DFT results

1. Li2CdO2 (space group P-3m1): r2SCAN aa component of the lattice thermal conductivity tensor at 300 K (BTE with r2SCAN force constants) 7.16 W/mK, lattice contribution to the thermal conductivity along b at 300 K (Boltzmann transport, r2SCAN meta-GGA) 7.16 W/mK, c-axis κ_lat at 300 K from first-principles Boltzmann transport (r²SCAN) 5.46 W/mK, phonon mean free path at 50% cumulative lattice thermal conductivity at 300 K (BTE, r2SCAN) 32.5 nm, directionally averaged lattice thermal conductivity κl at 300 K for a monoisotopic composition (Peierls–Boltzmann equation, r2SCAN) 6.68 W/mK, four-phonon scattering rate of heat-carrying phonons normalized to their total rate at 300 K (Boltzmann equation, r2SCAN functional) 7.1 %
2. InGe2Te3(010) surface (space group Immm): r2SCAN+rVV10 surface energy per unit area 0.4 J m-2
3. Mn6AlSi (space group C2/m), wavelength: 633, thickness: 10: r2SCAN, from the optical spectrum plasma frequency of the conduction electrons 2.14 eV
4. SrBPO5 (strontium borophosphate) (space group P3121): r2SCAN maximum directional lattice thermal conductivity at 300 K from the Boltzmann transport equation with r2SCAN 3.31 W/mK
5. Hf4GeSi3 (space group P21/m): r2SCAN, Reuss's bound at 300 K BR (300 K, r2SCAN) 148.4 GPa
6. Hf2Ta2Rh(107) surface (space group I4/mmm): r2SCAN vacuum work function 4.2 eV
7. Ba2InSbSe5 (space group Cmc21): r2SCAN+rVV10 E_form -1.4 eV per atom
8. PbSc2S4 (space group Pnma): r2SCAN modulus of rigidity 37 GPa, Young's modulus of elasticity 96 GPa
9. SrNb2O6 (strontium metaniobate) (space group Pbcn), (110)-oriented surface: r2SCAN surface energy per unit area 0.9 J m-2
10. Y2Ti2O5S2 (YTOS) (space group I4/mmm): r2SCAN cell volume per atom 15 A^3/atom
11. LiAlTe2 (space group I-42d): first-order quasi-harmonic phonons in HSE06 (with r2SCAN's k-mesh correction) HSE06 αb at 300 K 19.0 10⁻⁶/K, thermal expansion coefficient along the c axis at 300 K (HSE06) -4.1 10⁻⁶/K, lowest principal CTE at 300 K (HSE06) -4.1 10⁻⁶/K, max. CLTE in any direction (300 K, HSE06) 19.0 10⁻⁶/K
12. brownmillerite Sr2In2O5(010) surface (space group Ima2): PBEsol surface energy per unit area 1.0 J m-2
13. chalcopyrite cadmium tin arsenide(211) surface (space group I-42d): r2SCAN+rVV10 surface energy per unit area 0.7 J m-2
14. InAs3Se6 (space group P21/m): r2SCAN+rVV10 modulus of rigidity 17 GPa, Young's modulus of elasticity 41 GPa
15. Pt (platinum), (111)-oriented surface: r2SCAN surface energy per unit area 1.7 J m-2; vs expt.: Pt (Fm-3m): mean surface energy = 2.28 J/m² (polycrystal)
16. Ca2Ga2O5 (space group Pbca): HSE06 E_form -2.5 eV per atom
17. Hf6ON (space group R-3), temperature: 300, mass of: O, mass: 100.0: Boltzmann equation in r2SCAN, with O's mass set to 100 mean fractional linewidth ⟨Γ/ω⟩ at T = 300 K from the phonon BTE (r2SCAN, one element assigned a different mass) 0.30 %, off-diagonal share of the phonon thermal conductivity at 300 K from r2SCAN Boltzmann transport with one atomic species assigned a different mass 1.00 %, r2SCAN BTE 4ph share of heat-carrying phonon scattering at T = 300 K with mass substitution on one element 5.0 %, mean free path above which phonons carry half of the heat at 300 K (Boltzmann transport equation, r²SCAN, altered mass for one element) 33.9 nm
18. Sc6TeO12 (space group R-3): r2SCAN E_form -3.3 eV per atom
19. InSbTe4 (space group C2/m): HSE06+D3 E_form -0.1 eV per atom
20. In2Sn3S7 (space group P21/m): r2SCAN+rVV10 bulk modulus 45 GPa
21. Be2PbSiP4 (space group I-4): r2SCAN bulk modulus 83 GPa
22. PbFCl-type NdSeF: r2SCAN+D4 (remark: 4f moments left out) net magnetic moment μ 0.0 μB per atom
23. LaAsO4 (lanthanum arsenate) (space group I41/a): G0W0 with spin-orbit coupling theoretical VBM–CBM gap 7.8 eV
24. Ag6Si2O7 (space group P2/c): HSE06 theoretical VBM–CBM gap 1.6 eV